LaYbO₂ [R3̄m] by GGA-PBE → total magnetic moment per atom 0.00 μB/atom